First-principles data

According to ωB97M-V//r2SCAN+rVV10 with a CCSD(T) cluster correction, the reaction Cl* + H* → HCl(g) (recombinative desorption; both atoms leave one Si atom) with both atoms from the first of two neighbouring top atoms that aren't dimerised (SiH-Cl and SiH-H) on otherwise H-covered Si(001)-2×1 with its in-plane lattice constant strained by −1.5% (2.29 nm² simulation cell) (remark: not checked against measurements) has an energy of reaction to the separated products of 2.51 eV, an E_rxn, adsorbed final state, no desorption of 2.31 eV and a desorption energy of the gas-phase product of 0.20 eV. At the rev-vdW-DF2//r2SCAN+rVV10 level, the reaction GaMe3 → GaMe2* + Me* (GaMe3 = trimethylgallium) on amorphous HfO2 with 6.7 OH per nm² (1.19 nm² cell) (remark: not checked against measurements; one patch of a glass that a learned potential made) shows a reaction energy to the adsorbed products, relative to the separated reactants of -0.53 eV.